- clean (0001) facet of Ru, tricarbonyl(1,3-cyclohexadiene)ruthenium adsorbed on a full inhibitor layer of trimethoxy(propyl)silane (bound by Si(nPr)(OMe)3 → SiC6H15O3* + ½ H2; 1.9 per nm²), 1.57 nm² slab cell, gas phase at 10 Pa: transition-state theory on r²SCAN+rVV10 (remark: not checked against measurements; it binds more strongly between the inhibitors; with estimated vibrations) log10 of the equilibrium fractional coverage by the intact molecule, ignoring reactions (250 °C) -8.2
- amorphous Si3N4 surface with 4.3 NH2 nm⁻² and 4.3 NH nm⁻², Mo(CO)6 adsorbed on a full inhibitor layer of benzotriazole (bound by benzotriazole + NH2* → C6H4N3* + NH3; 3.4 per nm²), 1.16 nm² slab cell, gas phase at 10 Pa: transition-state theory on rev-vdW-DF2//r²SCAN+rVV10 (remark: not checked against measurements; one patch of a glass that a learned potential made; the slab has a lower form; with estimated vibrations) log10 of the equilibrium fractional coverage by the intact molecule, ignoring reactions (250 °C) -8.5
- methylated a-SiO2 (SiOCH model) with 2.8 Si-CH3 and 1.4 OH per nm², tetrakis(dimethylamido)molybdenum adsorbed, 1.45 nm² slab cell, gas phase at 10 Pa: transition-state theory on ωB97M-V//r²SCAN+rVV10 (remark: not checked against measurements; one patch of a glass that a learned potential made; the slab may have a lower form) log10 of the equilibrium fractional coverage by the intact molecule, ignoring reactions (250 °C) -6.3
- pristine (100) surface of TiN, tricarbonyl(2,3-dimethylbutadiene)ruthenium adsorbed on a full inhibitor layer of bis(dimethylamino)dimethylsilane (bound by SiMe2(NMe2)2 → SiC4H12N* + C2H6N*; 1.1 per nm²), less one molecule per cell,, 1.78 nm² slab cell, gas phase at 10 Pa: transition-state theory on rev-vdW-DF2//r²SCAN+rVV10 (remark: not checked against measurements; with estimated vibrations) log10 of the equilibrium fractional coverage by the intact molecule, ignoring reactions (250 °C) -4.8
- amorphous HfO2 with 6.7 OH per nm², trichloro(cyclopentadienyl)hafnium adsorbed on a full inhibitor layer of (dimethylamino)trimethylsilane (bound by SiMe3(NMe2) + H* → SiC3H9* + C2H7N; 2.5 per nm²), less one molecule per cell,, 1.19 nm² cell, gas at 10 Pa: transition-state theory on ωB97M-V//r²SCAN+rVV10 (remark: not checked against measurements; one patch of a glass that a learned potential made; with estimated vibrations) log10 of the equilibrium fractional coverage by the intact molecule, ignoring reactions (250 °C) -0.9
- clean (110) facet of W, bis(ethylbenzene)molybdenum adsorbed on a full inhibitor layer of (dimethylamino)trimethylsilane (bound by SiMe3(NMe2) → SiC5H14N* + ½ H2; 2.0 per nm²), 1.48 nm² slab cell, gas phase at 10 Pa: transition-state theory on optB88-vdW//r²SCAN+rVV10 (remark: not checked against measurements; a structure isn't fully relaxed; with estimated vibrations) log10 of the equilibrium fractional coverage by the intact molecule, ignoring reactions (250 °C) -5.8
- clean (111) facet of Cu, MoOF4 adsorbed, 0.88 nm² slab cell, gas phase at 10 Pa: transition-state theory on optB88-vdW//r²SCAN+rVV10 (remark: not checked against measurements) log10 of the equilibrium fractional coverage by the intact molecule, ignoring reactions (250 °C) -5.8
- clean (110) facet of Mo, tricarbonyl(trimethylenemethane)ruthenium adsorbed on a full inhibitor layer of bis(dimethylamino)dimethylsilane (bound by SiMe2(NMe2)2 → SiC6H17N2* + ½ H2; 2.0 per nm²), 1.54 nm² slab cell, gas phase at 10 Pa: transition-state theory on r²SCAN+rVV10 (remark: not checked against measurements; it binds more strongly between the inhibitors; with estimated vibrations) log10 of the equilibrium fractional coverage by the intact molecule, ignoring reactions (250 °C) -9.8
- amorphous Al2O3 surface bearing 7.2 OH groups per nm², bis(ethylbenzene)molybdenum adsorbed on a full inhibitor layer of acetic acid (bound by AcOH + OH* → C2H3O2* + H2O; 5.4 per nm²), 1.11 nm² slab cell, gas phase at 10 Pa: transition-state theory on optB88-vdW//r²SCAN+rVV10 (remark: not checked against measurements; one patch of a glass that a learned potential made; the reference layer relaxed to a lower form; the slab has a lower form; with estimated vibrations) log10 of the equilibrium fractional coverage by the intact molecule, ignoring reactions (250 °C) -5.7
- 2×1-reconstructed Si(100) with both atoms of each dimer terminated by one H apiece, acetylacetone (enol) adsorbed, 1.18 nm² slab cell, gas phase at 10 Pa: transition-state theory on rev-vdW-DF2//r²SCAN+rVV10 (remark: not checked against measurements) log10 of the equilibrium fractional coverage by the intact molecule, ignoring reactions (250 °C) -10.2
- amorphous MoO3 with 4.1 OH per nm² (a model of molybdenum's native oxide), bis(cyclopentadienyl)dihydridomolybdenum adsorbed, 1.46 nm² cell, gas at 10 Pa: transition-state theory on rev-vdW-DF2//r²SCAN+rVV10 (remark: not checked against measurements; one patch of a glass that a learned potential made) log10 of the equilibrium fractional coverage by the intact molecule, ignoring reactions (250 °C) -0.5
- amorphous TiO2 surface bearing 4.1 OH groups per nm², tetrakis(dimethylamido)hafnium adsorbed on a full inhibitor layer of aniline (bound by aniline + OH* → C6H6N* + H2O; 2.7 per nm²), 1.46 nm² slab cell, gas phase at 10 Pa: transition-state theory on r²SCAN+rVV10 (remark: not checked against measurements; one patch of a glass that a learned potential made; with estimated vibrations) log10 of the equilibrium fractional coverage by the intact molecule, ignoring reactions (250 °C) 0.0